Calculated properties

PET-OMAD-S (machine-learned potential) run on Sc2Se3 (No. 167) (remark: without LO-TO splitting) finished: highest-frequency Γ mode without LO–TO splitting = 291 cm⁻¹